First-principles data

## α-Al2O3 (R-3c), Os on Al's site, net spin 2 μB at charge +3 and 3 μB at charge +2
r2SCAN meta-GGA results
remark: one charge would lose its carrier to a band; from an extrapolated curve; such values missed their lab check
relaxation energy (charge +3, from the geometry of charge +2): 0.83 eV
Huang Rhys factor (charge +3, from the geometry of charge +2): 11

## wurtzite gallium nitride, As-on-Ga substitution, N↑ − N↓ equivalent to 0 μB at q = +2 and 1 μB at q = +1
HSE06 hybrid DFT results
remark: one charge is never the lowest (negative U); such values missed their lab check
relaxation energy (charge +2, from the geometry of charge +1): 1.45 eV
Huang Rhys factor (charge +2, from the geometry of charge +1): 22
effective phonon energy (charge +2, along the +2/+1 configuration coordinate): 64 meV
effective phonon energy (charge +1, along the +2/+1 configuration coordinate): 41 meV
emission width at 0 K (hole capture at charge +1): 0.65 eV

## low quartz (silica), Pt-on-Si substitution, N↑ − N↓ equivalent to 1 μB at q = +1 and 2 μB at q = 0
HSE06 hybrid DFT results
remark: the spin is unsure; a lower electronic state was found; such values missed their lab check
relaxation energy (charge +1, from the geometry of charge 0): 1.10 eV
Huang Rhys factor (charge +1, from the geometry of charge 0): 39
effective phonon energy (charge +1, along the +1/0 configuration coordinate): 21 meV
relaxation energy (charge 0, from the geometry of charge +1): 1.36 eV
Huang Rhys factor (charge 0, from the geometry of charge +1): 40
effective phonon energy (charge 0, along the +1/0 configuration coordinate): 28 meV

## beta-Si3N4 (P63/m), Os on Si's site, net spin 2 μB at charge -4 and 1 μB at charge -5, in a metastable form at charge -5
HISS results
remark: one charge is never the lowest (negative U); the spin is unsure; an unsure charge correction; such values missed their lab check
relaxation energy (charge -4, from the geometry of charge -5): 0.86 eV
Huang Rhys factor (charge -4, from the geometry of charge -5): 18
effective phonon energy (charge -4, along the -4/-5 configuration coordinate): 40 meV
relaxation energy (charge -5, from the geometry of charge -4): 0.92 eV
Huang Rhys factor (charge -5, from the geometry of charge -4): 18
effective phonon energy (charge -5, along the -4/-5 configuration coordinate): 43 meV

## monoclinic hafnium oxide, pair made of a N interstitial and a H interstitial, N↑ − N↓ equivalent to 0 μB at q = 0 and 1 μB at q = -1
r2SCAN meta-GGA results
remark: one charge is never the lowest (negative U); such values missed their lab check
relaxation energy (charge 0, from the geometry of charge -1): 2.50 eV
Huang Rhys factor (charge 0, from the geometry of charge -1): 46
effective phonon energy (charge 0, along the 0/-1 configuration coordinate): 52 meV
effective phonon energy (charge -1, along the 0/-1 configuration coordinate): 37 meV

## wurtzite aluminum nitride, Ge-on-Al substitution, N↑ − N↓ equivalent to 0 μB at q = +1 and 1 μB at q = 0
HSE06 hybrid DFT results
remark: one charge is never the lowest (negative U); from an extrapolated curve; such values missed their lab check
relaxation energy (charge 0, from the geometry of charge +1): 1.19 eV
Huang Rhys factor (charge 0, from the geometry of charge +1): 25

## monoclinic ZrO2 (P21/c), Re on Zr's site, net spin 2 μB at charge -1 and 1 μB at charge -2, in a metastable form at charge -1
r2SCAN meta-GGA results
remark: one charge is never the lowest (negative U); the spin is unsure; such values missed their lab check
relaxation energy (charge -1, from the geometry of charge -2): 0.87 eV
Huang Rhys factor (charge -1, from the geometry of charge -2): 30
effective phonon energy (charge -1, along the -1/-2 configuration coordinate): 22 meV
effective phonon energy (charge -2, along the -1/-2 configuration coordinate): 23 meV

## C (Fd-3m), Os on C's site, net spin 1 μB at charge +1 and 0 μB at charge 0
HISS results
remark: such values missed their lab check
relaxation energy (charge +1, from the geometry of charge 0): 0.04 eV
Huang Rhys factor (charge +1, from the geometry of charge 0): 0.45
effective phonon energy (charge +1, along the +1/0 configuration coordinate): 96 meV
relaxation energy (charge 0, from the geometry of charge +1): 0.05 eV
Huang Rhys factor (charge 0, from the geometry of charge +1): 0.47
effective phonon energy (charge 0, along the +1/0 configuration coordinate): 101 meV

## β-gallium oxide (#12), Tc-on-Ga substitution, Ga site with 6 O ligands, mean bond length 2.00 Å, net spin moment 1 μB when the charge is +3 and 2 μB when it is +2, metastable geometry at charge +3
HISS results
remark: such values missed their lab check
relaxation energy (charge +3, from the geometry of charge +2): 1.02 eV
Huang Rhys factor (charge +3, from the geometry of charge +2): 28
effective phonon energy (charge +3, along the +3/+2 configuration coordinate): 30 meV
relaxation energy (charge +2, from the geometry of charge +3): 1.16 eV
Huang Rhys factor (charge +2, from the geometry of charge +3): 31
effective phonon energy (charge +2, along the +3/+2 configuration coordinate): 31 meV

## diamond cubic silicon, Ir interstitial, N↑ − N↓ equivalent to 0 μB at q = +1 and 1 μB at q = 0
HISS results
remark: the spin is unsure; such values missed their lab check
relaxation energy (charge +1, from the geometry of charge 0): 0.14 eV
Huang Rhys factor (charge +1, from the geometry of charge 0): 8.1
effective phonon energy (charge +1, along the +1/0 configuration coordinate): 17 meV
relaxation energy (charge 0, from the geometry of charge +1): 0.13 eV
Huang Rhys factor (charge 0, from the geometry of charge +1): 9.0
effective phonon energy (charge 0, along the +1/0 configuration coordinate): 14 meV

## 4H-silicon carbide, Ca-on-Si substitution, at a cubic (k) Si lattice site, total spin moment 1 μB in the -1 charge state and 0 μB in the -2 charge state
DD-r²SCAN results
remark: such values missed their lab check
relaxation energy (charge -1, from the geometry of charge -2): 0.44 eV
Huang Rhys factor (charge -1, from the geometry of charge -2): 8.1
effective phonon energy (charge -1, along the -1/-2 configuration coordinate): 47 meV
relaxation energy (charge -2, from the geometry of charge -1): 0.48 eV
Huang Rhys factor (charge -2, from the geometry of charge -1): 8.6
effective phonon energy (charge -2, along the -1/-2 configuration coordinate): 50 meV

## InGaZnO4 (P2/m), S on O's site, with its cations ordered, on the O site with 1 Ga + 3 In neighbours at a mean 2.15 Å, net spin 1 μB at charge +5 and 0 μB at charge +4, in a metastable form at charge +4
DD-r²SCAN results
remark: it has rearranged away from the named sites; one charge is never the lowest (negative U); an unsure charge correction; such values missed their lab check
relaxation energy (charge +5, from the geometry of charge +4): 1.19 eV
Huang Rhys factor (charge +5, from the geometry of charge +4): 32
effective phonon energy (charge +5, along the +5/+4 configuration coordinate): 32 meV
relaxation energy (charge +4, from the geometry of charge +5): 1.73 eV
Huang Rhys factor (charge +4, from the geometry of charge +5): 41
effective phonon energy (charge +4, along the +5/+4 configuration coordinate): 39 meV